Computed values

r2SCAN+rVV10 gives Rb3Np3SnS8 (space group R-3m) an occupied Sn 5s band center relative to the valence band maximum of -6.35 eV, a Sn 5p PDOS per atom integrated over occupied states of 1.8, a S 3p PDOS per atom integrated over occupied states of 4.7 and an occupied S 3p band center relative to the valence band maximum of -2.93 eV.
r2SCAN+rVV10 gives K4InI5 (space group R-3m) an occupied I 5p band center relative to the valence band maximum of -1.63 eV.
r2SCAN+rVV10 predicts that Ga4GeSb2Te (space group I-42m) has an occupied Ge 4p band center relative to the valence band maximum of -2.92 eV, a Sb 5s PDOS per atom integrated over occupied states of 1.4, an occupied Sb 5s band center relative to the valence band maximum of -9.63 eV, a Sb 5p PDOS per atom integrated over occupied states of 3.4, an occupied Sb 5p band center relative to the valence band maximum of -2.96 eV and a Te 5s PDOS per atom integrated over occupied states of 1.6.
r2SCAN+rVV10 gives Rb3Y2ScTe6 (space group C2/m) an occupied Te 5s band center relative to the valence band maximum of -10.16 eV, a Te 5p PDOS per atom integrated over occupied states of 4.9 and an occupied Te 5p band center relative to the valence band maximum of -1.78 eV.
r2SCAN+rVV10 gives BaLaCuTeSeS (space group Pnma) an occupied Se 4p band center relative to the valence band maximum of -2.71 eV, a S 3p PDOS per atom integrated over occupied states of 5.0 and an occupied S 3p band center relative to the valence band maximum of -2.85 eV.
r2SCAN+rVV10 gives Ag3PaCl8 (space group C222) an occupied Cl 3p band center relative to the valence band maximum of -2.91 eV.
r2SCAN+rVV10 predicts that PuSBr (space group Pmmn) has an occupied Br 4p band center relative to the valence band maximum of -3.22 eV.
r2SCAN+rVV10 predicts that CsLiLa2Te4 (space group Cmcm) has an occupied Te 5s band center relative to the valence band maximum of -9.75 eV, a Te 5p PDOS per atom integrated over occupied states of 4.8 and an occupied Te 5p band center relative to the valence band maximum of -1.28 eV.
r2SCAN+U predicts that Rb2NaCeBr6 (space group P21/c) has an occupied Br 4p band center relative to the valence band maximum of -2.25 eV.
r2SCAN+rVV10 predicts that Rb2NaAmCl6 (space group C2/m) has an occupied Cl 3p band center relative to the valence band maximum of -2.54 eV.
r2SCAN+rVV10 gives RbErZnTe3 (space group Cmcm) an occupied Te 5s band center relative to the valence band maximum of -10.64 eV, a Te 5p PDOS per atom integrated over occupied states of 4.9 and an occupied Te 5p band center relative to the valence band maximum of -2.02 eV.
r2SCAN+rVV10 predicts that K4PdP2S8 (space group P-1) has an occupied S 3p band center relative to the valence band maximum of -2.28 eV.
r2SCAN+rVV10 gives TlAgCuBr3 (space group P21/m) an occupied Cu 3d band center relative to the valence band maximum of -1.09 eV, a Br 4p PDOS per atom integrated over occupied states of 5.5 and an occupied Br 4p band center relative to the valence band maximum of -3.16 eV.
r2SCAN+rVV10 predicts that Tl6SBr4 (space group P4/mnc) has an occupied Br 4p band center relative to the valence band maximum of -2.48 eV.
r2SCAN+rVV10 gives Tl3I2Cl (space group C2/c) an occupied Cl 3p band center relative to the valence band maximum of -2.39 eV.
DFT-r2SCAN gives YAgSeS (space group R-3m) an occupied S 3p band center relative to the valence band maximum of -2.39 eV.
r2SCAN+rVV10 predicts that Rb5NbS4Cl2 (space group Amm2) has an occupied Cl 3p band center relative to the valence band maximum of -1.98 eV.
r2SCAN+rVV10 predicts that MgAl2Te2Se2 (space group P1) has an occupied Se 4p band center relative to the valence band maximum of -2.45 eV.
r2SCAN+rVV10 gives Na2Ga2TeSe3 (space group C2) an occupied Te 5p band center relative to the valence band maximum of -1.50 eV, a Se 4p PDOS per atom integrated over occupied states of 4.7 and an occupied Se 4p band center relative to the valence band maximum of -1.95 eV.
r2SCAN+rVV10 gives USI3 (space group Imma) an occupied I 5p band center relative to the valence band maximum of -1.55 eV.
r2SCAN+rVV10 predicts that GeSeCl2 (space group Pnna) has an occupied Cl 3p band center relative to the valence band maximum of -2.56 eV.
DFT-r2SCAN gives Na2Cr2US6 (space group C2/m) an occupied S 3p band center relative to the valence band maximum of -3.32 eV.
r2SCAN+rVV10 predicts that Rb2LiLaCl6 (space group Fm-3m) has an occupied Cl 3p band center relative to the valence band maximum of -1.04 eV.
r2SCAN+rVV10 predicts that SrPuH2Cl8 (space group C2/m) has an occupied Cl 3p band center relative to the valence band maximum of -1.93 eV.
r2SCAN+rVV10 predicts that Ba3AgUS6 (space group R-3c) has an occupied U 5f band center relative to the valence band maximum of -0.93 eV, a S 3p PDOS per atom integrated over occupied states of 4.9 and an occupied S 3p band center relative to the valence band maximum of -2.01 eV.
r2SCAN+rVV10 gives Ba2CaGa2P4 (space group C2/m) an occupied P 3p band center relative to the valence band maximum of -2.14 eV.
r2SCAN+rVV10 gives K6InSb3 (space group P1) an occupied Sb 5s band center relative to the valence band maximum of -7.89 eV, a Sb 5p PDOS per atom integrated over occupied states of 4.4 and an occupied Sb 5p band center relative to the valence band maximum of -0.71 eV.
r2SCAN+rVV10 gives Ga2TeSeS (space group Cc) an occupied Te 5p band center relative to the valence band maximum of -2.32 eV, a Se 4p PDOS per atom integrated over occupied states of 4.4, an occupied Se 4p band center relative to the valence band maximum of -3.65 eV, a S 3p PDOS per atom integrated over occupied states of 4.5 and an occupied S 3p band center relative to the valence band maximum of -4.17 eV.
r2SCAN+rVV10 gives Cs2KNp3S8 (space group R3m) an occupied Np 5f band center relative to the valence band maximum of -0.98 eV, a S 3p PDOS per atom integrated over occupied states of 4.6 and an occupied S 3p band center relative to the valence band maximum of -2.04 eV.
r2SCAN+rVV10 predicts that Cs3Tl3SrBr8 (space group R-3m) has an occupied Br 4p band center relative to the valence band maximum of -1.29 eV.
r2SCAN+rVV10 predicts that GaRhSe3 (space group Pnma) has an occupied Se 4p band center relative to the valence band maximum of -2.93 eV.
r2SCAN+rVV10 gives BaLa2Ge2S8 (space group Cc) an occupied Ge 4s band center relative to the valence band maximum of -9.69 eV, a Ge 4p PDOS per atom integrated over occupied states of 2.2, a S 3p PDOS per atom integrated over occupied states of 4.7 and an occupied S 3p band center relative to the valence band maximum of -1.84 eV.